Calculated properties

LaCuAsP (space group Imm2, orthorhombic) | r2SCAN | N_5d(EF) of La in states/(eV·La atom) 0.26 | N_4f(EF) of La in states/(eV·La atom) 0.066 | N_3d(EF) of Cu in states/(eV·Cu atom) 0.071 | N_4s(EF) of As in states/(eV·As atom) 0.009 | N_4p(EF) of As in states/(eV·As atom) 0.19 | N_3p(EF) of P in states/(eV·P atom) 0.15
MnPt6Al5 (space group C2/m, monoclinic) | r2SCAN | N_3d(EF) of Mn in states/(eV·Mn atom) 0.30 | N_5d(EF) of Pt in states/(eV·Pt atom) 0.20 | N_3p(EF) of Al in states/(eV·Al atom) 0.21